Calculated properties

1. monoclinic (P21/c) HfO2, clamped to the polar phase's (101) plane at -2% biaxial strain, in its own lowest orientation: GGA-PBEsol (remark: not checked against measurements; the monoclinic phase is strongly distorted) smallest of the three pseudocubic lattice parameters 4.917 Å, intermediate pseudo-cubic cell parameter 5.177 Å, largest pseudocubic lattice parameter 5.470 Å
2. (Al, F)-codoped Pbcn HfO2 with 12.5% of the cations replaced by Al and 6.25% of the anions by F, zero stress, one Hf28Al4O60F4 special quasirandom structure (SQS): r²SCAN (remark: not checked against measurements) smallest of the three pseudocubic lattice parameters 4.857 Å, intermediate pseudo-cubic cell parameter 5.172 Å, largest pseudocubic lattice parameter 5.662 Å
3. Cd-substituted m-phase Hf0.5Zr0.5O2 (P21/c) with a Cd cation fraction of 6.25% and a compensating O-vacancy fraction of 3.12%, zero stress, one Hf15Zr15Cd2O62 special quasirandom structure (SQS): HSE (remark: not checked against measurements) smallest of the three pseudocubic lattice parameters 5.148 Å, intermediate pseudo-cubic cell parameter 5.201 Å, largest pseudocubic lattice parameter 5.322 Å
4. P42/nmc-phase Hf0.5Zr0.5O2 with 12.5% Al and 6.25% Si cation substitution, compensated by vacancies on 3.12% of the O sites, zero stress, one Hf13Zr13Al4Si2O62 special quasirandom structure (SQS): r²SCAN+rVV10 (remark: not checked against measurements; the tetragonal cell is distorted, and is tetragonal only on average) smallest of the three pseudocubic lattice parameters 5.001 Å, intermediate pseudo-cubic cell parameter 5.041 Å, largest pseudocubic lattice parameter 5.195 Å
5. ZrO2 in the monoclinic P21/c phase, lattice-matched to the polar phase's (111) plane under +1% biaxial strain, in its own preferred orientation by energy: GGA-PBEsol (remark: not checked against measurements) smallest of the three pseudocubic lattice parameters 4.936 Å, intermediate pseudo-cubic cell parameter 5.089 Å, largest pseudocubic lattice parameter 5.312 Å
6. polar orthorhombic ZrO2 (space group 29) with cation-site Ba at 3.12% and compensating O vacancies on 1.56% of the O sublattice, lattice-matched to the polar phase's (111) plane under -2% biaxial strain, own minimum-energy orientation, cation disorder from a single Zr31BaO63 SQS: GGA-PBEsol (remark: not checked against measurements) smallest of the three pseudocubic lattice parameters 5.017 Å, intermediate pseudo-cubic cell parameter 5.060 Å, largest pseudocubic lattice parameter 5.231 Å
7. lanthanum-doped tetragonal ZrO2 (space group P42/nmc) with La on 12.5% of its cation sites and compensating vacancies on 3.12% of its O sites, lattice-matched to the polar phase's (001) plane under -2% biaxial strain, own minimum-energy orientation, cation disorder from a single Zr28La4O62 SQS: r²SCAN (remark: not checked against measurements; the tetragonal cell is distorted, and is tetragonal only on average) smallest of the three pseudocubic lattice parameters 5.047 Å, intermediate pseudo-cubic cell parameter 5.190 Å, largest pseudocubic lattice parameter 5.294 Å
8. antipolar orthorhombic (Pbca) HfO2 with Mo on 6.25% of the cation sites and charge-compensating vacancies on 3.12% of the cation sites, zero stress, one Hf29Mo2O64 special quasirandom structure (SQS): r²SCAN+rVV10 (remark: not checked against measurements) smallest of the three pseudocubic lattice parameters 4.972 Å, intermediate pseudo-cubic cell parameter 5.038 Å, largest pseudocubic lattice parameter 5.208 Å